Calculated properties

compound & space group & system & theory & remark & principal ⁶⁷Zn hyperfine value (smallest in size) [MHz] & principal ⁶⁷Zn hyperfine value (middle in size) [MHz] & principal ⁶⁷Zn hyperfine value (largest in size) [MHz] \\
\hline
β-Ga2O3 & C2/m & Cl(O)–Zn(Ga), charge +1, spin 1/2, on the Ga site with 4 O at a mean 1.84 Å and the O site with 3 Ga at a mean 1.91 Å, about C1 symmetry, nucleus: Zn with 3 O at 1.84 to 1.93 Å and 1 Cl at 2.31 Å, part of the defect, 1.93 Å from the atom with the most spin & HSE06 & the isotropic part lacks core polarization & -11.6 & -12.0 & -14.1 \\
wurtzite ZnO & P63mc & interstitial N, charge 0, spin 1/2, about Cs symmetry, nucleus: Zn with 1 N at 1.93 Å and 3 O at 1.96 to 1.97 Å, 1.93 Å from the atom with the most spin & HSE06 & the isotropic part lacks core polarization & -24.2 & -25.7 & -28.4 \\
wurtzite AlN & - & Zn(Al)–Zr(Al), charge +1, spin 1/2, about Cs symmetry, nucleus: Zn with 4 N at 1.96 to 2.18 Å, part of the defect, 2.18 Å from the atom with the most spin & HSE06 & the isotropic part lacks core polarization & -36.1 & -62.8 & -65.4 \\